Calculations on hexagonal TaNb2C3 (P63/mmc) with PBEsol yield an average volume per atom of 11 Å³ per atom.
With HSE06, we obtain for orthorhombic Na2SrCdSb2 (Pmc21) a computed smallest direct gap of 0.81 eV.
With anisotropic Eliashberg theory in PBEsol, we obtain for trigonal Th2CH3 (P-3m1) a critical temperature within the anisotropic Migdal–Eliashberg formalism of 4.8 K.
With r2SCAN, we obtain for hexagonal Rb2W4O13 (P6) a minimum principal piezoelectric strain coefficient for a field along the polar axis of -17.0 pC/N, a max. thickness-shear k² of 21.3 %, a maximum effective transverse piezoelectric coefficient e31,f of 2.60 C/m2 and a highest thin-film figure of merit for energy harvesting (e31,f²/ε) of 24.1 GPa.
With r2SCAN, from the optical spectrum, we obtain for Li2In3 (P4/m) a free-carrier plasma frequency ωp of 6.87 eV.
Calculations on Mg2Pt3AlGe3 (I-4m2) with r2SCAN yield a flat-surface absorptance averaged over the solar spectrum of 27 %, a −Re(ε)/Im(ε) at a wavelength of 633 nm of 2.32, a reflectance at 633 nm of 81 % and a luminous transmittance in daylight (10 nm film) of 61 %.
Calculations on Ca4BiSbO (I4mm) with r2SCAN, for one domain at 0 K yield an absolute c-axis piezoelectric strain coefficient d33 of 30.3 pC/N.
Calculations on trigonal In3NbO6 (P312) with r2SCAN yield a formation energy from the elements of -2.0 eV per atom.
With HSE06, we obtain for monoclinic dicopper tin trisulfide (Cu2SnS3) (Cc) a computed band-gap energy of 0.6 eV.
Calculations on cubic LiMgAgSn (F-43m) with r2SCAN yield a formation energy from the elements of -0.2 eV per atom.
Calculations on hexagonal Cs6HgTe4 (P63mc) with r2SCAN+rVV10 yield a computed smallest direct gap of 1.54 eV.
Calculations on orthorhombic Li4Sr3Sb4 (Immm) with anisotropic Eliashberg theory in PBEsol yield a critical temperature within the anisotropic Migdal–Eliashberg formalism of 0.0 K.
Calculations on orthorhombic Ag2CuAsS4 (Pmn21) with DD-r2SCANH with spin-orbit coupling yield an Eg^dir − Eg (DD-r2SCANH) of 0.00 eV.
With r2SCAN, we obtain for alpha-tellurium dioxide (P41212) a computed band-gap energy of 3.4 eV. In experiments on it, the optical gap is 3.75 eV (α).
Calculations on orthorhombic Li2Pd2O3 (Immm) with r2SCAN yield a computed smallest direct gap of 0.13 eV.
Calculations on LiBO2 (Pna21) with PBEsol yield a formation energy from the elements of -2.5 eV per atom. In the lab, LiBO2 (P21/c) shows a formation enthalpy of -1032.2 kJ/mol, or -2.6745 eV/atom (298.15 K).